[r²SCAN+rVV10] one W atom on free-standing monolayer h-BN with a single B vacancy, at 4% biaxial tension, as adsorbed (remark: this method missed its lab check): out-of-plane distance from the center plane of the sheet = 0.97 Å
[r²SCAN+rVV10] one Sr atom on freestanding single-layer h-BN with an isolated B monovacancy, as adsorbed (remark: this method missed its lab check): out-of-plane distance from the center plane of the sheet = 1.96 Å
[r²SCAN+rVV10] one Au atom on suspended graphene with a C mono-vacancy under 6% tensile biaxial strain, at the energy maximum along the penetration reaction coordinate: out-of-plane distance from the center plane of the sheet = 0.00 Å, net Bader charge of Au = 0.45 e, Hirshfeld-partitioned spin magnetization on Au = 0.10 μB, total spin moment M_tot = 1 μB, nearest-neighbour Au–C distance = 1.89 Å, ΔE_def(sheet) = 1.11 eV
[r²SCAN+rVV10] one Ru atom on free-standing graphene with a single C vacancy, at 4% biaxial tension, at the transition state for passing through: out-of-plane distance from the center plane of the sheet = 0.00 Å, net Bader charge of Ru = 0.70 e, nearest-neighbour Ru–C distance = 1.80 Å, ΔE_def(sheet) = 0.67 eV
[r²SCAN+rVV10] Cr single atom on free-standing 1L h-BN with a four-atom vacancy cluster (one N plus three neighbours) terminated by 6 H, one per rim atom, at the energy maximum along the penetration reaction coordinate: out-of-plane distance from the center plane of the sheet = 0.00 Å, net Bader charge of Cr = 0.30 e, Hirshfeld-partitioned spin magnetization on Cr = 4.97 μB, total spin moment M_tot = 6 μB, nearest-neighbour Cr–N distance = 2.28 Å, ΔE_def(sheet) = 0.82 eV
[r²SCAN+rVV10] one Na atom on suspended single-layer 1H-WSe2 with two vertically aligned Se vacancies, one per face, at the energy maximum along the penetration reaction coordinate: out-of-plane distance from the center plane of the sheet = 0.00 Å, net Bader charge of Na = 0.74 e, Hirshfeld-partitioned spin magnetization on Na = 0.01 μB, total spin moment M_tot = 1 μB, nearest-neighbour Na–W distance = 2.53 Å, nearest-neighbour Na–Se distance = 3.02 Å
[r²SCAN+rVV10] one Mo atom on suspended single-layer 1T-TiS2 with a closest-spaced pair of V_S, one per face, as adsorbed (remark: this method missed its lab check): out-of-plane distance from the center plane of the sheet = 1.85 Å
[r²SCAN+rVV10] one Li atom on defect-free freestanding single-layer 1T-SnS2, as adsorbed (remark: this method missed its lab check): out-of-plane distance from the center plane of the sheet = 2.80 Å
[r²SCAN+rVV10] one H atom on free-standing monolayer h-BN with a divacancy, where it lands: vertical distance from the central plane of the sheet = 0.13 Å, net Bader charge of hydrogen = 0.46 e, magnetic moment in the PAW sphere of H = 0.00 μB, d_min(guest H–sheet N) = 1.01 Å, largest shift in position of a sheet atom = 0.66 Å, net spin magnetic moment μ_s = 1 μB
[rev-vdW-DF2] single Mo atom on freestanding pristine monolayer 1H-NbS2, at the energy maximum along the penetration reaction coordinate: out-of-plane distance from the center plane of the sheet = 1.06 Å, net Bader charge of Mo = 0.96 e, Hirshfeld-partitioned spin magnetization on Mo = 0.00 μB, total spin moment M_tot = 0 μB, nearest-neighbour Mo–S distance = 2.19 Å, nearest-neighbour Mo–Nb distance = 2.79 Å
[r²SCAN+rVV10] one Pd adatom on free-standing monolayer 1H-MoS2 with two S vacancies, one per face at the closest possible separation, under 6% biaxial tensile strain, as adsorbed (remark: this method missed its lab check): out-of-plane distance from the center plane of the sheet = 1.66 Å
[r²SCAN+rVV10] one Ga atom on free-standing pristine monolayer 1T-HfS2, at the transition state for passing through: out-of-plane distance from the center plane of the sheet = 0.78 Å, net Bader charge of Ga = 0.63 e, Hirshfeld-partitioned spin magnetization on Ga = 0.01 μB, total spin moment M_tot = 1 μB, nearest-neighbour Ga–S distance = 2.18 Å, nearest-neighbour Ga–Hf distance = 2.52 Å